Simulation summary

Within DD-r2SCANH, sodalite-type tetracalcium trialuminate is found to have a calculated band gap of 7.65 eV.